Computed values

- CaP (calcium monophosphide) (space group P-62m), Sb at the P position (Sb(P)) (site 2 of 2), on 1 of 36 sublattice sites: DFT-r2SCAN substitution energy E_sub 0.81 eV
- Y3Cu4Zn2 (space group C2/m), (010) surface, 4.3 Å film: DFT-PBEsol workfunction 2.93 eV
- Li2O (lithium oxide) (space group P42/mnm), (001) face, 9.2 Å thick layer: DFT (LDA) EA 2.06 eV
- Y2Fe3RuAs2P2 (space group C2): HISS+SOC near-Fermi-level density of states (DOS, window half-width ≈ 0.4 eV) 0.231 states/eV per atom, enthalpy of mixing ΔH_mix from the I4mm end members YRu2AsP and YFe2AsP 10.88 meV atom⁻¹
- AlB2-type vanadium diboride, S at the B position (S(B)), on 1 of 16 sublattice sites: DFT-PBEsol near-Fermi-level density of states (DOS, window half-width ≈ 0.4 eV) 0.513 states/eV per atom
- TaWCr2 (space group P4/mmm), Hf substituting for Ta, 25% Hf: DFT-HSE06 near-Fermi-level density of states (DOS, window half-width ≈ 0.4 eV) 0.595 states/eV per atom
- ordered Hf0.5Ti0.5NbO4(010) surface (space group Cmm2), 10.1 Å thick layer: DFT-HSE06 (remark: doubtful: the cells may differ in a second way, such as a distortion that only some of them made, so their differences needn't come from the stated change) magnetization M 0.00 μ_B/atom
- SrZnO2 (strontium zinc oxide) (space group P3121), neutral interstitial Zn (Zn(i)), 36 atoms per supercell, pure elements as reference: DFT-r2SCAN defect formation energy 2.46 eV
- BaZnBiSb (space group C2/m), neutral Sb-on-Bi antisite, 32-atom cell: DFT-r2SCAN near-Fermi-level density of states (DOS, window half-width ≈ 0.4 eV) 0.196 states/eV per atom
- Zr2MnPt9 (space group P4/mmm), neutral N in an interstitial position (N(i)), 24 atoms per supercell, pure elements as reference: DFT-PBEsol defect formation energy 2.41 eV
- LiH3O2 (space group C2/m): mBEEF calculated maximum gap around the Fermi energy 5.904 eV, calculated E_LUMO − E_HOMO 5.904 eV
- AuCu(110) surface (space group Pm-3m), 6.5 Å thick layer: DFT-r2SCAN (remark: doubtful) near-Fermi-level density of states (DOS, window half-width ≈ 0.2 eV) 0.292 states/eV per atom
- Ca2Pt4ZnSi3 (space group P-4m2), neutral Pt vacancy (V(Pt)) (site 2 of 3), simulation box of 40 atoms: DFT-r2SCAN average displacement of first-nearest-neighbor atoms away from the defect site -0.040 Å, greatest distance moved by any host atom 0.093 Å
- NaBeP(100) surface (space group P4/nmm), 7.5 Å thick layer: DFT-HSE06 EA 2.16 eV
- fluorite-type platinum dialuminide (space group Fm-3m), Mn at the Al position (Mn(Al)), on 1 of 16 sublattice sites: SevenNet-l3i5 (machine-learned potential) substitution energy E_sub 1.42 eV
- LaPdGa (space group P-62m), In substituting for Pd (next to 3 Ga and 6 La), 16.7% In: DFT-HSE06 near-Fermi-level density of states (DOS, window half-width ≈ 0.4 eV) 0.527 states/eV per atom
- BaAs2 (space group Pc), Sb at the As position (Sb(As)) (site 4 of 6), on 1 of 24 sublattice sites: r²SCAN+rVV10 substitution energy E_sub 0.26 eV
- NaO3 (space group Imm2), (010) surface, 8.1 Å film: DFT-HSE06 calculated band gap 0.00 eV
- Pt2Si3 (space group P63/mmc), W at the Si position (W(Si)) (4-fold site), on 1 of 18 sublattice sites: DFT-r2SCAN near-Fermi-level density of states (DOS, window half-width ≈ 0.4 eV) 0.293 states/eV per atom
- Ru2Rh2NiAl5, (110) film, about 8 Å thick, with Cu for the outermost Ru: DFT (LDA) workfunction 4.82 eV
- Mg3Y2Au4(10-10) surface (space group P-3m1), 16.4 Å thick layer: DFT-PBEsol (remark: doubtful: the cells may differ in a second way, such as a distortion that only some of them made, so their differences needn't come from the stated change) surface energy per unit area 1.12 J m-2
- Ta2V2CN3 (space group P3m1): vdW-DF2 near-Fermi-level density of states (DOS, window half-width ≈ 0.4 eV) 0.727 states/eV per atom
- Mg4Pt5Al (space group P4/mmm), neutral antisite Pt on the Mg sublattice (Pt(Mg)) (site 1 of 2), simulation box of 40 atoms: DFT-PBEsol near-Fermi-level density of states (DOS, window half-width ≈ 0.4 eV) 0.300 states/eV per atom
- Rh3NiZn4 (space group P4/mmm), Au substituting for Rh (8-fold site), 1 in 12: PET-MAD-S 1.6 (machine-learned potential) substitution energy E_sub -0.09 eV
- ZrSe2 (zirconium diselenide) (space group P63mc), 2D sheet, 1 monolayer: r²SCAN+D3(BJ) conduction-band effective mass 0.41 m_e
- Al2InSi3C3N3 (space group P31m): DFT-PBEsol average high-frequency dielectric constant 6.306, long-wavelength index of refraction (isotropic average) 2.511
- TiCo(001) surface (space group Cmcm), 7.9 Å thick layer: DFT-HSE06 (remark: doubtful: it includes the strain energy of another functional's geometry) surface energy per unit area 2.60 J m-2
- Y3PdAl3Si2, (10-10) film, about 12 Å thick (on the ordered crystal's own axes), with Gd for the outermost Y: DFT-HSE06 near-Fermi-level density of states (DOS, window half-width ≈ 0.2 eV) 0.208 states/eV per atom, spin polarization near E_F -7.00 %, largest local magnetic moment (spin contribution) 7.137 μ_B
- Na3Ag2AuC6 (space group C2/m): DFT-PBEsol direction-averaged hole mass m_h (harmonic mean) 0.860 m_e, Hill shear modulus 22.06 GPa, Hill-averaged Young's modulus 56.82 GPa, highest Gamma-point phonon wavenumber of the calculated cell 1988 cm^-1, enthalpy of mixing ΔH_mix from the P4/mmm end members NaAgC2 and NaAuC2 -1.726 meV atom⁻¹, Poisson's ratio (Voigt–Reuss–Hill average) 0.288
- Ba3Os2RuRh3P6 (space group F222): DFT-HSE06 volume per atom 19.8 Å³/atom
- NiRhF6 (space group R-3): HLE17 largest local magnetic moment (spin contribution) 1.722 μ_B
- MgLaCu2 (space group P63/mmc): HSE03 calculated band gap 0.00 eV